Simulation summary

r2SCAN on HSE06 geometries gives the complex formed by a Mg substitutional on Al and a Ca substitutional on Al (MgAl–CaAl) in wurtzite aluminium nitride (charge -1, spin 1/2, about Cs symmetry, nucleus: Al with 4 N at 1.87 to 1.90 Å, 4.5 Å from the atom with the most spin, mean of 2 alike) (remark: rough, as it's sensitive to the k-mesh; the isotropic part lacks core polarization) an isotropic ²⁷Al hyperfine coupling a of 3.29 MHz and an axial ²⁷Al hyperfine coupling b (A∥ = a + 2b) of 1.54 MHz.